Computed values

Task: estimate the rev-vdW-DF2 result for Ga in place of one Sc atom 4.8 Å below the Sc-terminated ScSi(010) surface (axes c < a < b) (remark: run without spin, though it may be magnetic).
Answer: Ga height above the topmost atoms of the clean surface -4.60 Å, Ga offset from the lattice site 0.22 Å, d$_{min}$(Ga–Si) 2.62 Å, atoms-in-molecules (AIM) charge of gallium 0.09 e and largest host-lattice atomic displacement u$_{max}$ 0.10 Å